Calculated properties

1. CuNb3O8 (space group P-1): r2SCAN Young modulus 129 GPa
2. AsCd2In6P9Sn2 (space group C2): r2SCAN+rVV10 Young modulus 83 GPa
3. K8Sr4Hg4BiSb3As4 (space group Pm): r2SCAN+rVV10 Young modulus 42 GPa
4. MoO8TiW (space group P2_1): r2SCAN+rVV10 Young modulus 159 GPa
5. CaNbO28Si8SrTa3 (space group P1): r2SCAN Young modulus 128 GPa
6. Br2Cl2MgNaRb (space group Pmc2_1): r2SCAN Young modulus 33 GPa